Computed values

zirconium tetrafluoride (space group P2_1/c), electron trapped by its own lattice distortion
functional: r2SCAN meta-GGA
E_trap: 0.88 eV
level position below the CBM: 2.20 eV
lattice distortion energy: 1.32 eV
activation energy for hopping: 0.32 eV